With PET-OMat-S (machine-learned potential), we obtain for orthorhombic Hf2ZrRu3Co3Al3 (space group #44) a transverse elastic wave velocity in the polycrystal of 3.091 km s⁻¹ and a Debye temperature from elastic constants of 420.0 K.